DFT (r2SCAN) gives rhombohedral NaScNb(PO4)3 [No. 161] a distance to the next valence band of 0.01 eV.
r2SCAN+rVV10 predicts that rhombohedral Nd2(C3H2O6)3·6H2O [No. 155] has a distance to the next valence band of 0.00 eV.
DFT (r2SCAN) predicts that tetragonal Li2PbZrF8 [No. 82] has a distance to the next valence band of 1.30 eV.
DFT (r2SCAN) gives monoclinic Ca6SeS5 [No. 12] a distance to the next valence band of 0.00 eV.
DFT (r2SCAN) predicts that trigonal RaCaOsO6 [No. 149] has a distance to the next valence band of 0.14 eV.
r2SCAN+rVV10 predicts that Ba2SbO2SBr [P21/m] has a distance to the next valence band of 0.06 eV.
r2SCAN+rVV10 gives monoclinic Cs2CdPH [No. 11] a distance to the next valence band of 0.00 eV.
DFT (r2SCAN) predicts that orthorhombic Y3O2(SeO3)2Cl [No. 62] has a distance to the next valence band of 0.00 eV.
r2SCAN+rVV10 gives C4H8N2O2S [P-1] a distance to the next valence band of 0.00 eV.
DFT (r2SCAN) predicts that fassinaite (Pb2(CO3)(S2O3)) has a distance to the next valence band of 0.00 eV.
DFT (r2SCAN) gives triclinic Pr2(C2O4)(HPO3)2·4H2O [No. 2] a distance to the next valence band of 0.06 eV.
r2SCAN+rVV10 gives triclinic C15H15N3OS [No. 2] a distance to the next valence band of 0.00 eV.
DFT (r2SCAN) predicts that tetragonal ZrTiSnO6 [No. 102] has a distance to the next valence band of 0.30 eV.
DFT (r2SCAN) gives KSc(SeO4)2 [C2/m] a distance to the next valence band of 0.05 eV.
r2SCAN+rVV10 gives triclinic C16H13NO2 [No. 2] a distance to the next valence band of 0.02 eV.
DFT (r2SCAN) predicts that BaSr2In2O6 [I4/mmm] has a distance to the next valence band of 0.01 eV.
DFT (r2SCAN) predicts that rhombohedral BaHgCr2O8 [No. 148] has a distance to the next valence band of 0.03 eV.
r2SCAN+rVV10 predicts that monoclinic KInO [No. 12] has a distance to the next valence band of 1.09 eV.
r2SCAN+rVV10 gives C14H12O8Zn2 [I41/a] a distance to the next valence band of 0.00 eV.
DFT (r2SCAN) predicts that monoclinic K2CAsPO7 [No. 11] has a distance to the next valence band of 0.00 eV.
DFT (r2SCAN) gives tetragonal PbGaF5 [No. 87] a distance to the next valence band of 0.00 eV.
DFT (r2SCAN) predicts that Ag5Hg4P8Cl5 [C2/m] has a distance to the next valence band of 0.01 eV.
r2SCAN+rVV10 gives triclinic C5H10Cl4N3O2P3 [No. 2] a distance to the next valence band of 0.00 eV.
r2SCAN+rVV10 gives triclinic KYGe2Cl8 [No. 2] a distance to the next valence band of 0.04 eV.